Simulation summary

r2SCAN, of the electrons alone, at long wavelengths gives PbGeS3 (space group #9) a birefringence Δn of 0.264 and a n of 2.493.
In the lab, Bi2Te3 (R-3m) shows a refractive index of 9 (at 15000 nm). r2SCAN, of the electrons alone, at long wavelengths predicts that rhombohedral Bi2Te3 (space group R-3m) has a birefringence Δn of 0.997 and a n of 4.923.
HSE06, of the electrons alone, at long wavelengths predicts that Li2CuAlSb2 (space group #115) has a birefringence Δn of 0.084 and a n of 3.700.
r2SCAN, of the electrons alone, at long wavelengths gives TlPO3 (space group #114) a birefringence Δn of 0.001 and a n of 1.847.
r2SCAN, of the electrons alone, at long wavelengths gives PbMgF6 (space group #148) a birefringence Δn of 0.007 and a n of 1.536.
HSE06, of the electrons alone, at long wavelengths gives Cs2LiYF6 (space group Fm-3m) a birefringence Δn of 0.000 and a n of 1.500.
r2SCAN, of the electrons alone, at long wavelengths gives LiBF4 (space group #173) a birefringence Δn of 0.002 and a n of 1.244.
r2SCAN, of the electrons alone, at long wavelengths predicts that Bi2GeTe4 (space group R-3m) has a birefringence Δn of 1.071 and a n of 5.428.
r2SCAN, of the electrons alone, at long wavelengths gives Rb2ZrAs2 (space group #72) a birefringence Δn of 1.006 and a n of 2.453.
r2SCAN, of the electrons alone, at long wavelengths gives NaCaSb (space group #194) a birefringence Δn of 0.171 and a n of 2.964.
r2SCAN, of the electrons alone, at long wavelengths gives Cs2HfP2 (space group #72) a birefringence Δn of 0.725 and a n of 2.345.
r2SCAN, of the electrons alone, at long wavelengths predicts that Ba3PtTe2 (space group #71) has a birefringence Δn of 0.065 and a n of 2.533.
r2SCAN, of the electrons alone gives brannerite-type MgV2O6 a birefringence Δn of 0.419 and a n of 2.218.
r2SCAN, of the electrons alone gives IrNbO2Cl4 (space group C2/m) a birefringence Δn of 0.609 and a n of 2.406.
r2SCAN, of the electrons alone, at long wavelengths predicts that K3BC2N2 (space group #139) has a birefringence Δn of 0.701 and a n of 1.893.
HSE06, of the electrons alone, at long wavelengths gives half-Heusler LiMgAs a birefringence Δn of 0.000 and a n of 2.640.
r2SCAN, of the electrons alone, at long wavelengths predicts that Tl2ZnTe2 (space group #72) has a birefringence Δn of 0.022 and a n of 3.270.
r2SCAN, of the electrons alone, at long wavelengths predicts that CaBe2Cl6 (space group #15) has a birefringence Δn of 0.005 and a n of 1.668.
r2SCAN, of the electrons alone, at long wavelengths predicts that KAg2P (space group #129) has a birefringence Δn of 1.057 and a n of 2.903.
r2SCAN, of the electrons alone, at long wavelengths predicts that CsAuSe (space group #63) has a birefringence Δn of 0.476 and a n of 2.121.
r2SCAN, of the electrons alone, at long wavelengths gives monoclinic GaTe a birefringence Δn of 0.359 and a n of 2.940.
r2SCAN, of the electrons alone, at long wavelengths predicts that CsLiCl2 (space group P4/nmm) has a birefringence Δn of 0.017 and a n of 1.608.
r2SCAN, of the electrons alone, at long wavelengths gives PbYCuS3 (space group #63) a birefringence Δn of 0.187 and a n of 2.950.
r2SCAN, of the electrons alone, at long wavelengths predicts that Re3SnAs6 (space group #166) has a birefringence Δn of 0.011 and a n of 4.876.